Simulation summary

[DFT-r2SCAN] Ce2PrNd3N6 (C2/m): volume = 16.9 Å³ per atom